beta-Mg2Si(1 1 0) (t_film = 11.2 Å) was studied in HSE06, where its ionization energy equals 4.2 eV.
A neutral W-on-Nb antisite in NbWS4 in P-6m2 (24-atom cell, from the pure elements) was studied in optB88-vdW (remark: doubtful: it includes the strain energy of another functional's geometry), where its defect formation energy equals 0.6 eV.
Within PBEsol, Mg3ZnTe4 in Cmmm is found to have an average volume per atom of 25 Å³ per atom.
Within PBEsol, BaPtSi3 in I4mm is found to have a density of states within about 0.4 eV of the Fermi energy of 0.318 states/eV per atom.